Calculations on a neutral Zn vacancy in Pd5Au2Zn2 [C2/m] (36-atom cell, from the pure elements) with r²SCAN yield a formation energy of 2.12 eV.
Calculations on SnGe3Si2N8 [No. 12] with MGGAC yield a theoretical largest spacing between adjacent energy levels near the Fermi level of 2.724 eV and a theoretical occupied-unoccupied gap of 2.724 eV.
With r²SCAN+rVV10, we obtain for Hf2NbVN4 [No. 8] a mean density of states in a window of roughly ±0.4 eV centred on EF of 0.249 states/eV per atom.
Calculations on Ca2IrO4 [No. 65] with HSE yield a theoretical E_gap of 0.00 eV.
Calculations on the (11-20) surface of Tl2MnSnCl6 [R-3] (11.1 Å film) with HISS (remark: not the ground state) yield a largest single-site spin moment (m_max) of 4.566 Bohr magnetons.
Calculations on Pd substituting for Ca in cubic CaSiO3 perovskite [Pm-3m] (25% Pd) with PBEsol+SOC (remark: doubtful: the cells may differ in a second way, such as a distortion that only some of them made, so their differences needn't come from the stated change) yield a theoretical largest spacing between adjacent energy levels near the Fermi level of 2.386 eV and a theoretical occupied-unoccupied gap of 0.681 eV.
Calculations on a neutral Mo-on-Se antisite (site 3 of 4) in a sheet of WMo3Se4Te4 (72-atom cell) with GGA-PBEsol (remark: doubtful) yield an E_vac − E_VBM of 4.46 eV.
Calculations on Mg4In3Ga [P4/mmm] with r²SCAN yield an average volume per atom of 21.7 Å3/atom.
With r²SCAN+rVV10, we obtain for HfCoSi [P4/nmm] a formation energy per atom of -0.80 eV per atom.
With r²SCAN-L, we obtain for I substituting for S (site 4 of 7) in CdZn6S7 [R3m] (1 in 21) a theoretical largest spacing between adjacent energy levels near the Fermi level of 1.542 eV and a theoretical occupied-unoccupied gap of 0.000 eV.
With r²SCAN, we obtain for Cs4K3RbHg4Te4 [No. 16] a conduction-band effective mass of 0.52 m_e.
Calculations on a (1 0 0) slab of NaLiTe [No. 129] (6.7 Å slab) with r²SCAN+rVV10 yield a surface energy of 0.53 J m⁻².
Calculations on Sn3SiGe2N8 [No. 8] with HLE16 yield a hole effective mass (harmonic mean over directions) of 0.924 m_e.
With HSE, we obtain for a (0 0 1) slab of V5Al2 [No. 12] (6.6 Å slab) a theoretical E_gap of 0.00 eV.
With r²SCAN, we obtain for O substituting for F (site 3 of 3) in SrCrF5 [C2/c] (1 in 20) a substitution energy E_sub of 2.87 eV.
Calculations on a (1 1 0) slab of Rh7Al3 [No. 12] (7.8 Å slab) with r²SCAN yield an E_vac − EF of 4.69 eV.
With PBEsol+SOC, we obtain for a Nb dopant on a Sb site (Nb_Sb) in CuSbS [No. 62] (1/8 substitution) (remark: doubtful: the moment doesn't fit the electron count, so bands are partly filled on this k-mesh) a total magnetic moment per cell of 1.442 Bohr magnetons, a largest single-site spin moment (m_max) of 0.961 Bohr magnetons and a largest magnitude of the atomic orbital moment μL of 0.052 Bohr magnetons.
Calculations on a neutral Au vacancy defect (Vac_Au) (site 1 of 2) in Ba8RhAu4 [No. 166] (supercell of 26 atoms) with rev-vdW-DF2 yield a mean density of states in a window of roughly ±0.4 eV centred on EF of 0.690 states/eV per atom.
With r²SCAN, we obtain for a (1 1 0) slab of CrRh2Te4 [No. 12] (7.5 Å slab) a net spin moment of 0.57 μ_B/atom.
Calculations on ZrNi4In [No. 216] with PBEsol+DMFT yield a maximum PM-phase persistent d-shell moment of 0.093 Bohr magnetons and a largest instantaneous d-shell magnetic moment of 1.021 Bohr magnetons.
With DFT-LDA, we obtain for a Ni dopant on a Si site (Ni_Si) in CoAl6Si2 [No. 157] (1/12 substitution) (remark: doubtful: it includes the strain energy of another functional's geometry) a substitution energy E_sub of -1.15 eV.
Calculations on a neutral Zn vacancy defect (Vac_Zn) (site 3 of 7) in CdZn7O8 [No. 156] (supercell of 48 atoms) with r²SCAN+D4 yield a largest single-site spin moment (m_max) of 0.393 Bohr magnetons.
Calculations on neutral antisite Pd on the Hf sublattice (Pd_Hf) in HfPd3 [No. 221] (32-atom cell, Hf-rich growth conditions) with PET-MAD-S 1.6 (machine-learned potential) yield a formation energy of 3.71 eV.
With MS1, we obtain for Pt2GaSi [P21/m] a mean density of states in a window of roughly ±0.2 eV centred on EF of 0.221 states/eV per atom.
Calculations on a Tl dopant on a Cd site (Tl_Cd) in Rb2K2CdBi2 [No. 166] (1/4 substitution) with HSE (remark: doubtful: it includes the strain energy of another functional's geometry) yield a substitution energy E_sub of 0.99 eV.
Calculations on Fr2TaOCl5 [No. 107] with GGA-PBEsol yield an average volume per atom of 30.5 Å3/atom.
Calculations on CaMgCu [No. 129] with PBEsol+D3(BJ) yield a mean density of states in a window of roughly ±0.4 eV centred on EF of 0.580 states/eV per atom.
Calculations on the (100) surface of RbSrCl3 [Pnma] (7.9 Å film) with rev-vdW-DF2 yield a conduction band minimum below the vacuum level of 2.58 eV.
With rSCAN, we obtain for neutral antisite Ge on the Si sublattice (Ge_Si) (site 1 of 2) in Sn3Ge3Si [No. 8] (42 atoms per supercell, pure elements as reference) (remark: doubtful: it includes the strain energy of another functional's geometry) a formation energy of -0.22 eV.
Calculations on a (1 1 0) slab of TiMn2Al [No. 225] (4.2 Å slab) with TM (remark: doubtful) yield an E_vac − EF of 4.19 eV.
With r²SCAN, we obtain for the (010) surface of Au4Cu2Zn3 [C2/m] (7.6 Å film) a mean nearest-neighbor separation of 2.600 Å, a film thickness (nucleus to nucleus) of 5.792 Å and a shortest nearest-neighbor distance of 2.549 Å.
With GGA-PBEsol, we obtain for VRu3Te6 [No. 148] a density of 8.561 g/cm3, a mean nearest-neighbor separation of 2.583 Å, a cell parameter a of 6.964 Å, a unit cell dimension c of 15.51 Å, a mean interatomic distance between ruthenium and its 6 nearest neighbouring atoms of 2.638 Å and a mean interatomic distance between vanadium and its 6 nearest neighbouring atoms of 2.658 Å.